[DD-PBE0 on HSE06 geometries] hexagonal lanthana in P-3m1, #164, defect pair of a hafnium-for-lanthanum substitution and hydrogen at an interstitial site, charge -1, spin 1/2, about Cs symmetry, nucleus: La with 7 O at 2.39 to 2.93 Å, with the most spin, mean of 2 alike (remark: a lower, rearranged state exists; the cell is far too small for this state): spin density integrated over the atom's Voronoi cell = 0.117 electrons
[PBEsol on HSE06 geometries] monoclinic zirconium dioxide in P21/c, #14, defect pair of an aluminum-for-zirconium substitution and fluorine at an interstitial site, charge -1, spin 1/2, about C1 symmetry, nucleus: F with 3 Zr at 2.15 to 2.64 Å and 3 O at 2.40 to 2.44 Å, part of the defect, 2.4 Å from the atom with the most spin (remark: this charge is never the stable one): spin density integrated over the atom's Voronoi cell = 0.001 electrons
[DFT-HSE06] alpha-Al2O3 in R-3c, F on O's site next to Hf on Al's site, charge -1, spin 1/2, about C1 symmetry, nucleus: F with 1 Al at 1.76 Å and 1 Hf at 2.11 Å, part of the defect, 2.11 Å from the atom with the most spin: spin density integrated over the atom's Voronoi cell = 0.066 electrons, atomic s spin population ρs (PAW sphere) = 0.001 electrons, local p-channel spin population (PAW-sphere projection) = 0.024 electrons
[DFT-HSE06] baddeleyite-type hafnia, defect pair of a silicon-for-hafnium substitution and copper at an interstitial site, charge +2, spin 1/2, about C1 symmetry, nucleus: Si with 5 O at 1.65 to 1.84 Å and 1 Cu at 2.52 Å, part of the defect, 2.52 Å from the atom with the most spin: spin density integrated over the atom's Voronoi cell = -0.004 electrons, atomic s spin population ρs (PAW sphere) = -0.001 electrons, local p-channel spin population (PAW-sphere projection) = -0.002 electrons, integrated d spin density inside the atomic PAW sphere = -0.001 electrons
[PBEsol on HSE06 geometries] diamond cubic silicon, defect pair of a lattice vacancy and lithium at an interstitial site, charge +1, spin 1, about C3v symmetry, nucleus: Si with 3 Si at 2.32 to 2.35 Å and 1 Li at 2.48 Å, with the most spin, mean of 3 alike: spin density integrated over the atom's Voronoi cell = 0.252 electrons
[PBEsol on HSE06 geometries] zinc-blende SiGe in F-43m, interstitial Mn, an ordered alloy, charge +1, spin 2, about C3v symmetry, nucleus: Ge with 4 Si at 2.39 to 2.40 Å, 4.9 Å from the atom with the most spin, mean of 3 alike: spin density integrated over the atom's Voronoi cell = 0.022 electrons
[DFT-HSE06] HfSiO4 in I41/amd, P on Si's site next to P on Si's site, charge -1, spin 1/2, about C1 symmetry, nucleus: Si with 4 O at 1.61 to 1.63 Å, 5.48 Å from the atom with the most spin (remark: this charge is never the stable one): spin density integrated over the atom's Voronoi cell = 0.001 electrons
[DD-PBE0 on HSE06 geometries] α-quartz silica in P3221, #154, defect pair of a germanium-for-silicon substitution and a hafnium-for-silicon substitution, charge -1, spin 1/2, about C1 symmetry, nucleus: Si with 4 O at 1.59 to 1.64 Å, 3.08 Å from the atom with the most spin (remark: a lower, rearranged state exists): spin density integrated over the atom's Voronoi cell = 0.007 electrons
[r2SCAN on HSE06 geometries] HZO in Pc, #7, sulfur-for-oxygen substitution, polar orthorhombic phase, Hf and Zr in alternate (001) planes, charge -1, spin 1/2, on the O site with 1 Hf and 2 Zr at a mean 2.11 Å, about C1 symmetry, nucleus: Hf with 7 O at 2.03 to 2.27 Å, 3.42 Å from the atom with the most spin: spin density integrated over the atom's Voronoi cell = 0.011 electrons
[DFT-HSE06] 4H-silicon carbide, molybdenum at an interstitial site, 4H polytype, charge +1, spin 1/2, about C3v symmetry, nucleus: Si with 4 C at 1.83 to 1.88 Å, 3.99 Å from the atom with the most spin, mean of 3 alike: spin density integrated over the atom's Voronoi cell = 0.005 electrons, local p-channel spin population (PAW-sphere projection) = -0.002 electrons, integrated d spin density inside the atomic PAW sphere = 0.003 electrons
[PBEsol on HSE06 geometries] beta-Si3N4 in P63/m, Si on N's site next to Ti on Si's site, charge +3, spin 1, on the N site with 3 Si at a mean 1.74 Å, about Cs symmetry, nucleus: Si with 4 N at 1.72 to 1.80 Å, 3.67 Å from the atom with the most spin, mean of 2 alike: spin density integrated over the atom's Voronoi cell = 0.002 electrons
[DFT-HSE06] wurtzite AlN in P63mc, vanadium (V, which isn't a vacancy) on Al's site, charge 0, spin 1, about C3v symmetry, nucleus: V with 4 N at 1.96 to 2.01 Å, part of the defect and with the most spin: spin density integrated over the atom's Voronoi cell = 1.853 electrons, atomic s spin population ρs (PAW sphere) = 0.013 electrons, local p-channel spin population (PAW-sphere projection) = 0.009 electrons, integrated d spin density inside the atomic PAW sphere = 1.806 electrons
[DFT-HSE06] 3C-gallium phosphide, arsenic-for-gallium substitution, charge -1, spin 1/2, about C3v symmetry, nucleus: P with 3 Ga at 2.33 to 2.35 Å and 1 As at 2.42 Å, 2.42 Å from the atom with the most spin, mean of 3 alike: spin density integrated over the atom's Voronoi cell = 0.129 electrons, atomic s spin population ρs (PAW sphere) = 0.006 electrons, local p-channel spin population (PAW-sphere projection) = 0.063 electrons, integrated d spin density inside the atomic PAW sphere = 0.002 electrons
[r2SCAN on HSE06 geometries] C in Fd-3m, W on C's site, charge +1, spin 1/2, about D2d symmetry, nucleus: C with 4 C at 1.52 to 1.55 Å, 3.94 Å from the atom with the most spin, mean of 8 alike: spin density integrated over the atom's Voronoi cell = 0.003 electrons
[DD-PBE0 on HSE06 geometries] beta-gallium(III) oxide, defect pair of a germanium-for-gallium substitution and a magnesium-for-gallium substitution, charge +1, spin 1/2, on the Ga site with 4 O at a mean 1.84 Å and the Ga site with 6 O at a mean 2.00 Å, about C1 symmetry, nucleus: Ga with 4 O at 1.82 to 1.91 Å, 3.25 Å from the atom with the most spin: spin density integrated over the atom's Voronoi cell = -0.004 electrons
[r2SCAN on HSE06 geometries] ZB gallium arsenide, defect pair of a silicon-for-arsenic substitution and a zinc-for-gallium substitution, charge -1, spin 1/2, about C3v symmetry, nucleus: Si with 3 Ga at 2.38 Å and 1 Zn at 2.55 Å, part of the defect and with the most spin: spin density integrated over the atom's Voronoi cell = 0.343 electrons
[PBEsol on HSE06 geometries] diamond-cubic Ge in Fd-3m, C on Ge's site next to a vacancy of Ge, at the measured lattice, charge -2, spin 1, about Cs symmetry, nucleus: Ge with 3 Ge at 2.49 to 2.52 Å, 4.19 Å from the atom with the most spin, mean of 2 alike: spin density integrated over the atom's Voronoi cell = 0.134 electrons
[DD-PBE0 on HSE06 geometries] sinoite (disilicon dinitride oxide), bismuth-for-silicon substitution, charge 0, spin 1/2, about C1 symmetry, nucleus: Bi with 1 O at 2.10 Å and 3 N at 2.10 to 2.12 Å, part of the defect, 2.1 Å from the atom with the most spin: spin density integrated over the atom's Voronoi cell = 0.221 electrons
[DD-PBE0 on HSE06 geometries] cubic Y2O3 in Ia-3, Al on Y's site next to Hf on Y's site, charge 0, spin 1/2, on the Y site with 6 O at a mean 2.28 Å and the Y site with 6 O at a mean 2.28 Å, about C1 symmetry, nucleus: Y with 6 O at 2.30 to 2.36 Å, 3.77 Å from the atom with the most spin: spin density integrated over the atom's Voronoi cell = 0.156 electrons